Q: What does GW (G0W0 from HSE06) give for Cd₄SSe₃ (No. 6) (+0.8% biaxial strain in the (001) plane)?
A: The computed smallest direct gap is 1.696 eV.

Task: estimate the r2SCAN+D3(BJ) result for SiTe2 (Ibam) (+0.75% biaxial strain in the (001) plane).
Answer: computed smallest direct gap 0.539 eV

Q: What does DFT-HSE06 give for B₅P₄Sb (No. 44)?
A: The computed smallest direct gap is 1.247 eV.

Task: estimate the DD-r2SCANH result for tin carbide (No. 136).
Answer: computed smallest direct gap 1.965 eV

Task: estimate the HSE03 result for Al₃InN₄ (No. 156).
Answer: computed smallest direct gap 2.353 eV

Task: estimate the DFT-HSE06 result for Zn₅S₂SeTe₂ (No. 160).
Answer: computed smallest direct gap 1.278 eV

Q: What does mTASK give for beta-bismuth arsenate (-1.5% biaxial strain in the (110) plane)?
A: The computed smallest direct gap is 4.538 eV.

Task: estimate the DFT-r2SCAN result for MgZn3F8 (Immm).
Answer: computed smallest direct gap 5.016 eV

Task: estimate the SG4 result for Ba2ScO3F (P4/nmm).
Answer: computed smallest direct gap 3.767 eV

Task: estimate the DFT-r2SCAN result for BaSb₂B₂O₇ (No. 155).
Answer: computed smallest direct gap 3.475 eV

Task: estimate the r2SCAN0+SOC result for CdRbSbBr₃Cl₃ (No. 1) (+0.8% uniaxial strain along [100]).
Answer: computed smallest direct gap 4.546 eV

Task: estimate the DD-r2SCANH result for ScCaCsF₆ (No. 174).
Answer: computed smallest direct gap 11.18 eV

Q: What does DD-r2SCANH give for CsNaSeF6 (P312) (-1% biaxial strain in the (0001) plane)?
A: The computed smallest direct gap is 8.668 eV.

Task: estimate the DFT-HSE06 result for In₂BP₃ (No. 119) (-3.6% biaxial strain in the (001) plane, other dimensions held).
Answer: computed smallest direct gap 0.846 eV

Q: What does HISS give for CaRbCsBrI₃ (No. 44)?
A: The computed smallest direct gap is 5.328 eV.

Q: What does DFT-PBEsol give for SnBeBaO₄ (No. 8)?
A: The computed smallest direct gap is 2.775 eV.